Calculated properties

CdNi2Br6 (space group C2/m, #12), freestanding sheet, number of layers: 1 by LDA -> ionization energy 6.23 eV
Fe, (110)-cut slab, around 8 angstroms thick, outermost iron swapped out for cobalt by PBE (remark: doubtful) -> density of states within about 0.2 eV of the Fermi level 1.005 states/eV per atom